Calculated properties

hexagonal niobium disilicide (space group P6$_{2}$22), one P atom captured by the Si monovacancy, P coordination: 5 Nb + 7 Si, vacancy E$_{f}$ included, P ref.: PH$_{3}$ with H$_{2}$ evolved, Si ref.: pure element | r²SCAN+rVV10 on rescaled r²SCAN geometries (remark: not checked against measurements) | solution energy (without zero-point energy): -0.29 eV | solution energy (with zero-point energy from r2SCAN): -0.48 eV
cubic cobalt monosilicide (space group P2$_{1}$3), Cl at an interstitial site, stablest site, Cl surrounded by 2 Co and 2 Si atoms, host Si shifted off lattice sites, Cl extracted from HCl with H$_{2}$ evolved | r²SCAN+rVV10 on rescaled r²SCAN geometries (remark: not checked against measurements; the small cell strains the interstitial, raising its energy) | solution energy (without zero-point energy): 9.76 eV | solution energy (with zero-point energy from r2SCAN): 9.79 eV
cubic hafnium nitride (space group Fm-3m), one C atom captured by the N monovacancy, C uptake from CH$_{4}$ with H$_{2}$ evolution, at a site bordered by 6 Hf, counting the cost of creating the vacancy by moving one N to its elemental phase | r²SCAN (remark: not checked against measurements) | solution energy (without zero-point energy): 2.38 eV | solution energy (with zero-point energy): 1.83 eV
tetragonal Ru$_{2}$Al$_{3}$ (space group I4/mmm), Na on the Al site, most favorable crystallographically distinct site | RPBE on r²SCAN geometries (remark: not checked against measurements) | solution energy (against bulk Na and bulk Al): 3.57 eV
cubic hafnium carbide (space group Fm-3m), Mo on the Hf site | r²SCAN (remark: not checked against measurements) | solution energy (against bulk Mo and bulk Hf): 2.29 eV
amorphous SiBCN with 8 at.% H (Si$_{28}$B$_{24}$N$_{54}$C$_{8}$H$_{10}$ model), one NO molecule, deepest energy well in a single cell, centered 3.01 Å from the closest atom of the undisturbed matrix, with a closest contact of 2.44 Å between N and H | rev-vdW-DF2 on r²SCAN+rVV10 geometries (remark: not checked against measurements; the glass is a bond-switching model; the search can miss sites where the gas takes an electron or reacts; for the intact gas, which may also react with the glass) | solution energy (from the free gas, negative if bound): -0.46 eV
interstitial metal atom, Au, in a-SiN:H with hydrogen concentration of 20 at.%, q = +1 e, Fermi level in mid-gap, arithmetic mean over the global-minimum sites of the cells | HSE06 on r²SCAN geometries (remark: not checked against measurements; the glass is a bond-switching model; the guest binds to a flaw of the glass in some cells) | solution energy (against a free Au atom): -1.48 eV
an extra Ni atom in hydrogenated amorphous silicon carbide (SiC:H) with 42% H, charge -1, Fermi level at mid-gap, mean over cells' lowest sites | PBEsol on r²SCAN geometries (remark: not checked against measurements; the glass is a bond-switching model) | solution energy (against bulk Ni): 1.44 eV | solution energy (against a free Ni atom): -4.02 eV
an extra Ni atom in amorphous SnO2, charge +2, Fermi level at mid-gap, mean over cells' lowest sites | r²SCAN (remark: not checked against measurements; a learned potential made the glass; charge or spin leaves the guest in some cells) | solution energy (against bulk Ni): -3.06 eV | solution energy (against a free Ni atom): -7.65 eV
tetragonal molybdenum disilicide (space group I4/mmm), La on the Si site, chemical-potential range limited by precipitation of the pure elements or by vacancies forming spontaneously, without other compounds as competing phases | optB86b-vdW on r²SCAN geometries (remark: not checked against measurements; may not be converged with the cell's size) | solution energy (Mo-rich, La from bulk La): 3.68 eV | solution energy (Si-rich, La from bulk La): 4.37 eV
hexagonal tantalum nitride (space group P-62m), one S atom captured by the Ta monovacancy, minimum-energy V_Ta site, S neighbors: 1 Ta + 3 N, incl. E$_{f}$(V_Ta), μ_S from S$_{2}$(g), μ_Ta from elemental Ta | r²SCAN (remark: not checked against measurements) | solution energy (without zero-point energy): 4.90 eV | solution energy (with zero-point energy): 4.92 eV
MgAl$_{2}$O$_{4}$ with an amorphous structure, one Kr atom, deepest energy well in a single cell, centered 2.31 Å from the closest atom of the undisturbed matrix, with a closest contact of 2.60 Å between Kr and Mg | PBE0-D3(BJ) on r²SCAN+rVV10 geometries (remark: not checked against measurements; a learned potential made the glass; bonds of the glass change) | solution energy (from the free gas, negative if bound): 1.11 eV
orthorhombic iridium monosilicide (space group Pnma), He at an interstitial site, preferred site, He with 4 Si and 5 Ir as neighbors, referenced to gas-phase He | r²SCAN (remark: not checked against measurements) | solution energy (without zero-point energy): 3.47 eV | solution energy (with zero-point energy): 3.61 eV
hexagonal vanadium aluminum carbide (space group P6$_{3}$/mmc), Sb at an interstitial site | RPBE on r²SCAN geometries (remark: not checked against measurements; it pushes an atom of Al off its site) | solution energy (against bulk Sb): 4.21 eV
amorphous SiO$_{2}$ structure of typical density obtained via bond-switching moves, one Cl2 molecule, deepest energy well in a single cell, centered 3.42 Å from the closest atom of the undisturbed matrix, with a closest contact of 3.04 Å between Cl and O | r²SCAN+rVV10 (remark: not checked against measurements; the glass is a bond-switching model) | solution energy (from the free gas, negative if bound): -0.58 eV | zero-point correction to the solution energy: 0.01 eV
ZrC (space group Fm-3m), Cd on Zr's site | r²SCAN (remark: not checked against measurements) | solution energy (against bulk Cd and bulk Zr): 6.99 eV
hexagonal vanadium nitride (space group P-6m2), Fe on the vanadium site | r²SCAN (remark: not checked against measurements) | solution energy (against bulk Fe and bulk V): 2.93 eV
trigonal divanadium nitride (space group P-31m), F at an interstitial site, ground-state configuration, F adjacent to 6 V and 8 N, for HF reacting to give dissolved F and free H$_{2}$ | r²SCAN+rVV10 on rescaled r²SCAN geometries (remark: not checked against measurements) | solution energy (without zero-point energy): 2.01 eV | solution energy (with zero-point energy from r2SCAN): 1.95 eV
orthorhombic dinickel silicide (space group Pnma), B at an interstitial site, stablest configuration, B reservoir: α-rhombohedral B | r²SCAN+rVV10 on rescaled r²SCAN geometries (remark: not checked against measurements) | solution energy (without zero-point energy): 2.18 eV
TiSi$_{2}$O$_{6}$ with an amorphous structure, one CO molecule, deepest energy well in a single cell, centered 2.62 Å from the closest atom of the undisturbed matrix, with a closest contact of 2.60 Å between C and Ti | r²SCAN on r²SCAN+rVV10 geometries (remark: not checked against measurements; a learned potential made the glass; bonds of the glass change; counted from a lower form of the glass) | solution energy (from the free gas, negative if bound): -0.06 eV
CoSi2 (space group Fm-3m), Ca on Co's site, rich limits set by the pure elements or spontaneous vacancies, ignoring other compounds | r²SCAN (remark: not checked against measurements) | solution energy (Co-rich, Ca from bulk Ca): 4.66 eV | solution energy (Si-rich, Ca from bulk Ca): 3.43 eV
cubic purple plague (space group Fm-3m), Li on the Au site, chemical-potential range limited by precipitation of the pure elements or by vacancies forming spontaneously, without other compounds as competing phases | optB86b-vdW on r²SCAN geometries (remark: not checked against measurements) | solution energy (Au-rich, Li from bulk Li): 2.22 eV | solution energy (Al-rich, Li from bulk Li): 0.90 eV
tetragonal Ti$_{2}$CN (space group I4$_{1}$/amd), Zn on the N site, alloy with ordered site occupancies | RPBE on r²SCAN geometries (remark: not checked against measurements) | solution energy (against bulk Zn and N2): 5.67 eV
extra silver atom in H-free silicon oxycarbide glass containing 9% C, q = +1 e, Fermi level in mid-gap, arithmetic mean over the global-minimum sites of the cells | HSE06 on r²SCAN geometries (remark: not checked against measurements; the glass is a bond-switching model) | solution energy (against a free Ag atom): -0.81 eV
trigonal diniobium nitride (space group P-31m), La on the Nb site | RPBE on r²SCAN geometries (remark: not checked against measurements) | solution energy (against bulk La and bulk Nb): 2.61 eV
NbB2 (space group P6/mmm), interstitial Na | PBEsol on r²SCAN geometries (remark: not checked against measurements; it pushes an atom of B off its site) | solution energy (against bulk Na): 11.72 eV
interstitially incorporated Hf in amorphous Ti$_{37}$Al$_{27}$C$_{36}$, largest-void insertion with ionic relaxation, mean of the per-site values | r²SCAN (remark: not checked against measurements; a learned potential made the glass) | solution energy (against bulk Hf): -0.32 eV
orthorhombic titanium monosilicide (space group Pnma), Al on the Si site, chemical-potential range limited by precipitation of the pure elements or by vacancies forming spontaneously, without other compounds as competing phases | r²SCAN (remark: not checked against measurements) | solution energy (Ti-rich, Al from bulk Al): -0.73 eV | solution energy (Si-rich, Al from bulk Al): 0.88 eV
an extra Co atom in amorphous Zn2SiO4, charge +3, Fermi level at mid-gap, mean over cells' lowest sites | PBEsol on r²SCAN geometries (remark: not checked against measurements; a learned potential made the glass) | solution energy (against bulk Co): 1.35 eV | solution energy (against a free Co atom): -4.47 eV
an extra W atom in organosilicate glass (SiCOH) with two methyl groups to three Si, charge +2, Fermi level at mid-gap, mean over cells' lowest sites | r²SCAN (remark: not checked against measurements; the glass is a bond-switching model) | solution energy (against bulk W): 7.36 eV | solution energy (against a free W atom): -0.56 eV
trigonal tantalum hemicarbide (space group P-3m1), Au on the C site | PBEsol on r²SCAN geometries (remark: not checked against measurements) | solution energy (against bulk Au and diamond): 7.94 eV
an extra Ga atom in silicon-rich hydrogenated amorphous silicon nitride (SiN:H) with 13% H, charge +1, Fermi level at mid-gap, mean over cells' lowest sites | r²SCAN (remark: not checked against measurements; the glass is a bond-switching model) | solution energy (against bulk Ga): 1.39 eV | solution energy (against a free Ga atom): -1.45 eV